First-principles data

1. interstitial H in amorphous In-Zn oxide (In:Zn = 1:3), 153-atom sample no. 3: HSE06 (relaxed in HSE06) + transition-state theory with r2SCAN prefactors (remark: a learned potential made the glass; the activation energy is too high, to judge by measurements) activation energy of the defect's diffusivity at charge +1, 100 to 400 °C 1.48 eV, log D0 (base 10, D0 in cm²/s) from the Arrhenius relation D = D0 exp(-Ea/kT), q = +1, 100 to 400 °C -0.9
2. gas-phase dissociative ionization e⁻ + ZnMe(SMe) → ZnMe⁺ + SMe + 2 e⁻: B2GP-PLYP-D3(BJ)//ωB97X-D3(BJ) (remark: not checked against measurements) 0 K thermochemical threshold energy 10.58 eV
3. gas-phase EI fragmentation pathway GeF4 + e⁻ → GeF3 + F⁺ + 2e⁻: CCSD(T)//ωB97X-D3(BJ) (remark: not checked against measurements) 0 K thermochemical threshold energy 22.76 eV
4. single-layer MoS2 with 11.5 adsorbed Cl atoms per nm², reaction Cl(g) → Cl(surface), surface unit cell of 1.40 nm²: HSE06//r2SCAN+rVV10 (remark: not checked against measurements; a rebuilt layer, which a real surface needn't reach) integral reaction energy at this coverage, averaged from zero coverage -1.01 eV
5. reaction Ga(NCO)3⁺(g) → Ga(NCO)2(g) + NCO⁺(g): ωB97M-V//ωB97X-D3(BJ) (remark: not checked against measurements) energy change on dissociation at 0 K 5.05 eV
6. aqueous Si-Si bond oxidation by H2O2 with added HF in the SiH(SiH3)2-SiH3 cluster used to model silicon, 3 further explicit waters, etchant at 1 mol/L, its parts already together, an alternative to the lowest path found, one-step oxidation: ωB97M-V/SMD//B3LYP-D4 (remark: this method missed its lab check) Gibbs free energy barrier at 25 °C (largest rise from the reactants or any preceding minimum) 130.8 kJ mol⁻¹
7. the reaction Al(C2H5)2* + RhCl(CO)2* → Al(C2H5)2Cl* + Rh(CO)2* on Al/Rh-terminated RhAl(110): optB88-vdW//rev-vdW-DF2 (remark: the same calculation in rev-vdW-DF2 missed its lab check) ΔE‡ from the separately adsorbed reactants 0.10 eV
8. HfO2 in the amorphous state, one N2 molecule, min.-energy site, 1 cell, d(center–nearest atom) = 1.87 Å in pristine glass, min. contact d(N···O) = 2.36 Å: r2SCAN on r2SCAN+rVV10 geometries (remark: not checked against measurements; a learned potential made the glass; bonds of the glass change; for the intact gas, which may also react with the glass) solution energy E_sol (gas-phase reference, negative = bound) 1.59 eV
9. a-InGaZnO4 (cooling rate 270 K/ps), In atom (with a share of the trapped electrons; neighbours O at 2.10, 2.13, 2.31 and 2.34 Å; nearest metal Zn at 2.85 Å; 2.83 Å from the defect) at interstitial H (charge -1; as a hydroxyl; nearest metals Zn at 2.5 Å, Ga at 2.6 Å, Zn at 2.6 Å, Ga at 2.8 Å and In at 2.8 Å): r²SCAN (remark: not checked against measurements; a learned potential made the glass; it may ionize in a larger cell; metals trap two of the electrons, and in HSE06 such forms are almost never as stable as charge +1; without the cell's charged background, about 0.2 eV higher per unit of positive charge; with the core hole its sign may differ) initial-state contribution to the In 1s binding energy shift from the average over In atoms in the defect-free film 0.02 eV, initial-state indium 1s core-electron binding energy minus that of the same atom without the defect 0.15 eV
10. the reaction SiClI2* → SiClI* + I* on Ru/Si-terminated CsCl-type RuSi(110): r2SCAN+rVV10//rev-vdW-DF2 (remark: the same calculation in rev-vdW-DF2 missed its lab check) activation energy from the adsorbed reactant 0.49 eV
11. bixbyite indium oxide [Ia-3, no. 206], (H(i)–O(i)) defect complex, charge 0, spin 1/2, about C1 symmetry, nucleus: In with 6 O at 2.17 to 2.24 Å, 2.64 Å from the atom with the most spin: DD-PBE0 on HSE06 geometries (remark: this charge is never the stable one) quadrupolar coupling constant CQ of ¹¹⁵In 165 MHz, Voronoi spin population of the atom -0.004 electrons
12. α-alumina, Ge(Al), defects of charge -1 at 1 × 10²⁰ cm⁻³, no scattering by free electrons or holes: HSE06 (partly with r2SCAN force constants) + T-matrix and Boltzmann transport (remark: the same calculation in r2SCAN missed its lab check on dopants that give free carriers; the defect's scattering is probably a little low) average defect scattering rate of 2 THz phonons from the force-constant difference alone 0.67 ns⁻¹, average defect scattering rate of 3 THz phonons from the force-constant difference alone 3.6 ns⁻¹, average defect scattering rate of 4 THz phonons from the force-constant difference alone 14 ns⁻¹, average defect scattering rate of 6 THz phonons from the force-constant difference alone 150 ns⁻¹, average defect scattering rate of 8 THz phonons from the force-constant difference alone 160 ns⁻¹, average defect scattering rate of 12 THz phonons from the force-constant difference alone 190 ns⁻¹